First-principles data

Q: What does r2SCAN+D3(BJ) give for Ta2HfC2 [Immm]?
A: The mean atomic volume is 14 Å3/atom.

Task: estimate the DFT-r2SCAN result for ordered Mg0.5Zn0.5O [Pmmn] (under biaxial strain of +1% in the (100) plane).
Answer: E_strain 2.062 meV per atom and mean in-plane stress (negative in compression) 3.528 GPa